Calculations on the reaction PH3(g) → PH2* + H* (dissociative adsorption; PH2 goes to the Si atom and H to the Ge atom) at the two atoms of one dimer (bare Si and bare Ge) on clean Si₀.₅Ge₀.₅(001)-(2×1) with a_in-plane = a_Si (ε = −2.0%) (A = 2.36 nm² per surface cell) with rev-vdW-DF2//r2SCAN+rVV10 (remark: not checked against measurements; one random arrangement of the alloy) yield a reactant adsorption energy (negative if bound) of -1.06 eV and a reaction energy with the separated reactants as the zero of energy, to the product of -1.49 eV. With r2SCAN, we obtain for a Si vacancy with added 2 H near the interface of amorphous SiO2 on amorphous InGaZnO4 (1.8 Å into the amorphous SiO2 from interface 1) (remark: one site in one model; includes a wider rearrangement of the stack; not checked against measurements) a −ΔE for the capture of 2 free H atoms, with q = +2 before and after capture of 9.35 eV, a −ΔE for the capture of 2 free H atoms, with q = +1 before and after capture of 8.87 eV, a −ΔE for the capture of 2 free H atoms, with q = 0 before and after capture of 9.03 eV, an E_bind(2 H) referenced to free atoms, positive for binding, at E_F = E_V of a-InGaZnO₄ of 9.35 eV and an E_bind(2 H) referenced to free atoms, positive for binding, at E_F = midgap of a-InGaZnO₄ of 9.03 eV. With HSE06 on r2SCAN geometries, we obtain for an O atom (bonded to 4 In; 3.86 Å from the defect) at interstitial H (charge +1; as a hydroxyl; nearest metals In at 2.4 Å, In at 2.4 Å, In at 2.5 Å, In at 2.7 Å and In at 3.5 Å) in a-In₂O₃ (remark: such values missed their lab check; a learned potential made the glass; the structure isn't a minimum in HSE06) a nuclear quadrupole coupling constant C_Q of ¹⁷O of 3.76 MHz. With PBEsol, we obtain for the band of the antisymmetric Si-N stretch of NH bonded to two Si (one mode per cell) at the reacting site after the step N-H* + SiHCl3 → N-SiHCl2* + HCl on β-Si3N4(0001) with 6.0 NH2 and 6.0 NH per nm² (1.5 nm² cell) (remark: such values missed their lab check in r2SCAN+rVV10; the product may have lower forms) a wave number (harmonic) of 976 cm^-1. With r2SCAN, we obtain for Au_Nb in a-Ni₆₀Nb₄₀ (site average) (remark: not checked against measurements; a learned potential made the glass; only 2 sites gave a value; sites were chosen for an easy hop of the host's atom) an energy gained on bringing a Nb vacancy from far away to a neighbouring site of -0.09 eV and a migration barrier into a neighboring Nb vacancy of 0.85 eV. Calculations on cleavage of SiHI₂* into SiI₂* and H* on CsCl-structured RuSi(110) with Ru/Si termination and 10.3 preadsorbed Si per nm² (in-plane cell area 0.97 nm²) with harmonic transition-state theory on optB88-vdW//rev-vdW-DF2 (remark: the same calculation in rev-vdW-DF2 missed its lab check on clean surfaces' barriers; the saddle has no imaginary mode on a rigid slab; the barrier may be too low, as DFT didn't follow the whole path) yield a lg(k_fwd/s⁻¹) at 200 °C of 5.7, a lg(k_fwd/s⁻¹) at 300 °C of 6.8, a lg(k_fwd/s⁻¹) at 400 °C of 7.7 and a log10(k_rev/s⁻¹) at 300 °C, per site at unit coverages of 1.4. With HSE06//r2SCAN+rVV10, we obtain for diamond(100)-(2×1), with one H on each dimer atom, after replacing 11.9 H per nm² by Br (1.01 nm² cell) (remark: a rebuilt layer, which a real surface needn't reach; r2SCAN+rVV10 missed its lab check on level shifts) a HOMO level of the slab's upper half relative to vacuum of -5.08 eV and a CBM of the slab's upper half vs. vacuum of -4.28 eV. Calculations on the band of the Hf-Cl stretch of Cl bonded to Hf (one mode per cell) at the reacting site after the step HfCl4 → HfCl3* + Cl* on O/W(110) (2×1), 0.5 ML in threefold hollow sites (in-plane cell area of 1.1 nm²) with rev-vdW-DF2 (remark: such values missed their lab check in r2SCAN+rVV10; the product may have lower forms) yield a wave number (harmonic) of 369 cm^-1. Calculations on a Sn dopant on a Hf site adjacent to a Li interstitial in monoclinic hafnium dioxide (space group P2₁/c) (total magnetization (μB): 1 for q = 0, 0 for q = -1, metastable minimum for q = 0) with HISS (remark: one charge is never the lowest (negative U)) yield a configuration-coordinate difference ΔQ between the q = 0 and q = -1 equilibrium geometries of 2.12 amu^½ Å and a max. atomic displacement, 0/-1 of 0.21 Å. With LAK on r2SCAN geometries, we obtain for an O atom (bonded to 3 Ga; 3.05 Å from the defect) at an O vacancy holding one H (charge +1; as H on metal; the missing O was bonded to 3 Ga; nearest metals Ga at 1.9 Å, Ga at 2.4 Å, Ga at 2.8 Å, Zn at 2.9 Å and Zn at 3.4 Å) in a-Ga-Zn-O (cation ratio Ga:Zn = 1:1) (remark: such values missed their lab check; a learned potential made the glass) a nuclear quadrupole coupling constant C_Q of ¹⁷O of 4.77 MHz. Calculations on the reaction O-Si(OEt)3* + H2O2 → O-Si(OEt)2(OOH)* + EtOH (co-reactant's ligand exchange; following O-H* + Si(OEt)4 → O-Si(OEt)3* + EtOH; the grafted Si is bonded to one O of the surface) on (101) surface of α-cristobalite SiO₂ with 4.9 Q³ silanols per nm² (in-plane supercell area of 1.63 nm²) with r2SCAN+rVV10 (remark: this method missed its lab check on barriers; a lower path may exist) yield an activation energy from the adsorbed state of 1.14 eV, a ΔE‡ relative to separated reactants of 0.39 eV, a back-reaction barrier from the surface-bound products of 0.82 eV and an overall energy barrier including desorption (largest rise from any state to a subsequent one) of 1.17 eV. With PBEsol ΔSCF on r2SCAN+rVV10 geometries, we obtain for a surface O atom (bonded to H and 2 La, and to C of the adsorbate; 0.3 Å above the adsorbate-free surface's top heavy atom) beside intact adsorbed acetic acid on hydroxyl-terminated hexagonal La₂O₃(0001) with a surface OH density of 10.0 nm⁻² (0.83 nm⁻² coverage) (remark: its lab check passed, but had no case like this; one of several forms of this termination; the surface is metastable, as it has a lower form; at best metastable, as a reacted form is lower; a bond of the surface opens; a little less sure, as it converged slowly) a BE(O 1s) relative to E_vac of the surface prior to adsorption (single-line experimental calibration) of 536.08 eV.